CoRuRh2 [P4/mmm] was studied in r2SCAN meta-GGA, where its imaginary part of the interband dielectric function at 0.5 eV equals 131, its imaginary part of the interband dielectric function at 0.75 eV equals 122, its imaginary part of the interband dielectric function at 1 eV equals 94, its imaginary part of the interband dielectric function at 1.25 eV equals 74, its imaginary part of the interband dielectric function at 1.5 eV equals 56 and its imaginary part of the interband dielectric function at 2 eV equals 35. Si₂Sn₅Sr₄ [P2/m] was studied in r2SCAN meta-GGA, where its imaginary part of the interband dielectric function at 3 eV equals 11 and its imaginary part of the interband dielectric function at 5 eV equals 6.1. ordered NiSn₀.₅Ge₀.₅ [P-6m2] was studied in r2SCAN meta-GGA, where its imaginary part of the interband dielectric function at 0.5 eV equals 39, its imaginary part of the interband dielectric function at 0.75 eV equals 33, its imaginary part of the interband dielectric function at 1 eV equals 23, its imaginary part of the interband dielectric function at 1.25 eV equals 15, its imaginary part of the interband dielectric function at 1.5 eV equals 10 and its imaginary part of the interband dielectric function at 2 eV equals 16. Within r2SCAN meta-GGA, In₃Mg₄ [P6₃/m] is found to have an imaginary part of the interband dielectric function at 0.5 eV of 262, an imaginary part of the interband dielectric function at 0.75 eV of 140, an imaginary part of the interband dielectric function at 1 eV of 72, an imaginary part of the interband dielectric function at 1.25 eV of 51, an imaginary part of the interband dielectric function at 1.5 eV of 31 and an imaginary part of the interband dielectric function at 2 eV of 14. Nb₂O₇Rb₂Yb [I4/mmm] was studied in r2SCAN meta-GGA, where its imaginary part of the interband dielectric function at 0.5 eV equals 1.1, its imaginary part of the interband dielectric function at 0.75 eV equals 1.3, its imaginary part of the interband dielectric function at 1 eV equals 0.90, its imaginary part of the interband dielectric function at 1.25 eV equals 0.65, its imaginary part of the interband dielectric function at 1.5 eV equals 0.41 and its imaginary part of the interband dielectric function at 2 eV equals 0.53. Within r2SCAN meta-GGA, La₂Pt₉Rh [Cmmm] is found to have an imaginary part of the interband dielectric function at 0.5 eV of 84, an imaginary part of the interband dielectric function at 0.75 eV of 52, an imaginary part of the interband dielectric function at 1 eV of 47, an imaginary part of the interband dielectric function at 1.25 eV of 42, an imaginary part of the interband dielectric function at 1.5 eV of 32 and an imaginary part of the interband dielectric function at 2 eV of 25. Ge₂Rh₂Tm [I4/mmm] was studied in r2SCAN meta-GGA, where its imaginary part of the interband dielectric function at 3 eV equals 9.5 and its imaginary part of the interband dielectric function at 5 eV equals 8.0. AgMg₃ [P6₃cm] was studied in r2SCAN meta-GGA, where its imaginary part of the interband dielectric function at 0.5 eV equals 50, its imaginary part of the interband dielectric function at 0.75 eV equals 35, its imaginary part of the interband dielectric function at 1 eV equals 25, its imaginary part of the interband dielectric function at 1.25 eV equals 42, its imaginary part of the interband dielectric function at 1.5 eV equals 38 and its imaginary part of the interband dielectric function at 2 eV equals 23. Within r2SCAN+rVV10, InF [P4/nmm] is found to have an imaginary part of the interband dielectric function at 3 eV of 10 and an imaginary part of the interband dielectric function at 5 eV of 5.8. Within r2SCAN meta-GGA, ScRh6As4 [P-6m2] is found to have an imaginary part of the interband dielectric function at 0.5 eV of 45, an imaginary part of the interband dielectric function at 0.75 eV of 30, an imaginary part of the interband dielectric function at 1 eV of 21, an imaginary part of the interband dielectric function at 1.25 eV of 23, an imaginary part of the interband dielectric function at 1.5 eV of 21 and an imaginary part of the interband dielectric function at 2 eV of 22. SrCaAg [I4mm] was studied in r2SCAN meta-GGA, where its imaginary part of the interband dielectric function at 0.5 eV equals 42, its imaginary part of the interband dielectric function at 0.75 eV equals 21, its imaginary part of the interband dielectric function at 1 eV equals 19, its imaginary part of the interband dielectric function at 1.25 eV equals 16, its imaginary part of the interband dielectric function at 1.5 eV equals 16 and its imaginary part of the interband dielectric function at 2 eV equals 4.7. Ru3Rh5 [Pmm2] was studied in r2SCAN meta-GGA, where its imaginary part of the interband dielectric function at 0.5 eV equals 201, its imaginary part of the interband dielectric function at 0.75 eV equals 122, its imaginary part of the interband dielectric function at 1 eV equals 79, its imaginary part of the interband dielectric function at 1.25 eV equals 62, its imaginary part of the interband dielectric function at 1.5 eV equals 52 and its imaginary part of the interband dielectric function at 2 eV equals 45. Hf₂V₃W [R-3m] was studied in r2SCAN meta-GGA, where its imaginary part of the interband dielectric function at 0.5 eV equals 88, its imaginary part of the interband dielectric function at 0.75 eV equals 54, its imaginary part of the interband dielectric function at 1 eV equals 40, its imaginary part of the interband dielectric function at 1.25 eV equals 31, its imaginary part of the interband dielectric function at 1.5 eV equals 29 and its imaginary part of the interband dielectric function at 2 eV equals 34. Within r2SCAN+rVV10, La8Sb3AsTe4 [R-3m] is found to have an imaginary part of the interband dielectric function at 3 eV of 8.1 and an imaginary part of the interband dielectric function at 5 eV of 8.8. Ag₃Ca₃Mg₂ [P6₃/mcm] was studied in r2SCAN meta-GGA, where its imaginary part of the interband dielectric function at 3 eV equals 4.1 and its imaginary part of the interband dielectric function at 5 eV equals 2.9. Within r2SCAN meta-GGA, B₃MoV [Cmcm] is found to have an imaginary part of the interband dielectric function at 0.5 eV of 89, an imaginary part of the interband dielectric function at 0.75 eV of 68, an imaginary part of the interband dielectric function at 1 eV of 50, an imaginary part of the interband dielectric function at 1.25 eV of 37, an imaginary part of the interband dielectric function at 1.5 eV of 30 and an imaginary part of the interband dielectric function at 2 eV of 20. C15 Be₂Ta was studied in r2SCAN meta-GGA, where its imaginary part of the interband dielectric function at 3 eV equals 16 and its imaginary part of the interband dielectric function at 5 eV equals 7.5. Pd12Cu3Au [P4/mmm] was studied in r2SCAN meta-GGA, where its imaginary part of the interband dielectric function at 3 eV equals 9.3 and its imaginary part of the interband dielectric function at 5 eV equals 5.3. Within r2SCAN meta-GGA, Co₄Zn₈Zr [I4/mmm] is found to have an imaginary part of the interband dielectric function at 3 eV of 14 and an imaginary part of the interband dielectric function at 5 eV of 8.2. Within r2SCAN meta-GGA, La3Pd7Ge4 [C2/m] is found to have an imaginary part of the interband dielectric function at 0.5 eV of 73, an imaginary part of the interband dielectric function at 0.75 eV of 45, an imaginary part of the interband dielectric function at 1 eV of 30, an imaginary part of the interband dielectric function at 1.25 eV of 23, an imaginary part of the interband dielectric function at 1.5 eV of 21 and an imaginary part of the interband dielectric function at 2 eV of 18. Au₃SnY₄ [Pmm2] was studied in r2SCAN meta-GGA, where its imaginary part of the interband dielectric function at 3 eV equals 6.5 and its imaginary part of the interband dielectric function at 5 eV equals 8.1. GaSiSr [Pmmm] was studied in r2SCAN meta-GGA, where its imaginary part of the interband dielectric function at 0.5 eV equals 6.7, its imaginary part of the interband dielectric function at 0.75 eV equals 14, its imaginary part of the interband dielectric function at 1 eV equals 15, its imaginary part of the interband dielectric function at 1.25 eV equals 9.9, its imaginary part of the interband dielectric function at 1.5 eV equals 6.1 and its imaginary part of the interband dielectric function at 2 eV equals 7.4. Within r2SCAN meta-GGA, RhY₂Zn₁₆ [R3m] is found to have an imaginary part of the interband dielectric function at 0.5 eV of 133, an imaginary part of the interband dielectric function at 0.75 eV of 71, an imaginary part of the interband dielectric function at 1 eV of 49, an imaginary part of the interband dielectric function at 1.25 eV of 33, an imaginary part of the interband dielectric function at 1.5 eV of 25 and an imaginary part of the interband dielectric function at 2 eV of 18. Within r2SCAN meta-GGA, Ba₃Ga₂Si₄ [C2/m] is found to have an imaginary part of the interband dielectric function at 0.5 eV of 28, an imaginary part of the interband dielectric function at 0.75 eV of 27, an imaginary part of the interband dielectric function at 1 eV of 21, an imaginary part of the interband dielectric function at 1.25 eV of 14, an imaginary part of the interband dielectric function at 1.5 eV of 8.3 and an imaginary part of the interband dielectric function at 2 eV of 7.1.